According to DFT-r2SCAN, Zn$_2$As$_2$O$_7$ (space group No. 12) has a shear modulus of elasticity of 23 GPa and a Young's modulus of elasticity of 66 GPa.